Simulation summary

crystal & symmetry & system & functional & remark & E_form [eV atom⁻¹] \\
\hline
Ni5Co6 & #12 & - & MACE-MPA-0 (machine-learned potential) & - & 0.0 \\
SrAu2Ga & P63/mmc & - & hybrid DFT (HSE06) & doubtful: it includes the strain energy of another functional's geometry & -0.6 \\
Hf2TaSSe5 & #8 & sheet, 1 layer & HSE06+D3(BJ) & doubtful: it includes the strain energy of another functional's geometry & -1.2 \\
Ba6Se5 & #12 & - & DFT (r2SCAN) & - & -2.1 \\
ordered Cu2Si0.25Ge0.75 & #107 & - & hybrid DFT (HSE06) & doubtful: it includes the strain energy of another functional's geometry & 0.1 \\
Ag6Ga4Al2Se5S7 & #1 & - & PET-OMat-S+D3(BJ) (machine-learned potential) & - & -0.6 \\
ordered Sb2AsTe0.5S1.5 & #8 & - & r²SCAN+D4 & doubtful: it includes the strain energy of another functional's geometry & -0.2 \\
Fe4PdNi7 & #65 & - & PET-OMat-S (machine-learned potential) & - & 0.0 \\
TiNb5Ge3 & #146 & - & optB88-vdW & doubtful: it includes the strain energy of another functional's geometry & 0.0 \\
RbIrPoO6 & P312 & - & DFT (LDA) & doubtful: it includes the strain energy of another functional's geometry & -1.2 \\
La2PbSnO6 & #146 & - & vdW-DF & - & -2.5 \\
ordered K0.5Na0.25Li0.25AgI2 & #16 & - & PET-OMAD-S+D3(BJ) (machine-learned potential) & - & -0.9 \\
ordered MgPbTe0.25S0.75Se & #1 & - & LAK & doubtful: it includes the strain energy of another functional's geometry & -0.9 \\
CuGa4 & #152 & - & DFT (PBEsol) & - & 0.0 \\
CoPt2 & #63 & - & DFT (r2SCAN) & doubtful: it includes the strain energy of another functional's geometry & -0.1 \\
Cs2PtHgBr6 & #139 & - & DFT (PBEsol) & - & -1.1 \\